ZnGa4As4S [R3m]; PET-OMat-S (machine-learned potential); volume: 23.2 Å³ per atom